DFT results

In2AlGaB2N6 (space group P1) | LDA | calculated bandgap energy 1.77 eV
Hf4SnPbAs6 (space group I-42m), -0.8% (100) biaxial strain | HSE | calculated bandgap energy 0.00 eV
Pb4Cd2S3Se3 (space group C2/m) | GW (G0W0@r2SCAN) | calculated bandgap energy 1.02 eV
La2O2Se (space group I4/mmm) | GGA-PBEsol | calculated bandgap energy 2.47 eV
Mg2Sc2Co (space group I4/mmm) | SOGGA11 | calculated bandgap energy 0.00 eV
Au9CdIn2 (space group P-3m1) | HISS | calculated bandgap energy 0.00 eV
ZnCd3Te4 (space group R3m) | HSE | calculated bandgap energy 1.53 eV
MgHg3O4 (space group I4/mmm) | GGA-PBEsol | calculated bandgap energy 0.00 eV
Ag2In2SeS3 (space group C2) | HSE | calculated bandgap energy 1.37 eV
Na3Ag3SbAs (space group R3m) | BLYP | calculated bandgap energy 0.43 eV
Ni6SiAs (space group P4/mmm) | optB86b-vdW | calculated bandgap energy 0.00 eV
SnGeSSe (space group Pmn2_1) | HSE | calculated bandgap energy 1.42 eV
cubic perovskite BaNbO3 (space group Pm-3m), at 10 GPa | HSE | calculated bandgap energy 0.00 eV
HgCd6SeTe6 (space group R3m) | HSE | calculated bandgap energy 0.70 eV
AlSe (space group C2/m) | B1WC | calculated bandgap energy 2.00 eV
brownmillerite Sr2In2O5 (space group Ima2), under uniaxial strain of -0.8% in the [100] direction | HSE | calculated bandgap energy 2.35 eV